DFT results

Formula	Symmetry	Theory	Remark	Formation energy [eV atom⁻¹]
BiSbTe₃	R3m, #160	PBE+D3(BJ)	-	-0.17
Pt₂GeSi	Pmma, #51	r2SCAN meta-GGA	-	-0.47
ZrTiPt₂Te₈	P2/m, #10	DFT-LDA	doubtful: it includes the strain energy of another functional's geometry	-0.59
BaCaGa₄P₄	P3̄m1, #164	r2SCAN meta-GGA	doubtful: it includes the strain energy of another functional's geometry	-0.77
BeAlCo₂	Fm3̄m, #225	TPSS	-	-0.43
Sc2InGaAl2N6	Amm2	DFT (PBE)	-	-0.86
In6TeSe2S3	Cm	r2SCAN+D4	-	-0.66
ZrRuN₂	R3̄m, #166	DFT (PBEsol)	-	-0.91
Hf₃SnS₅Se₂Te	Cm, #8	DFT (PBE)	-	-1.09
NiIn₂	I4/mcm, #140	DFT (PBE)	-	-0.11
Sn₃SiGe₂O₁₂	P2, #3	DFT (PBE)	-	-1.64
La₂OSe₂	P2₁/c, #14	PBEsol+D3(BJ)	doubtful: it includes the strain energy of another functional's geometry	-2.60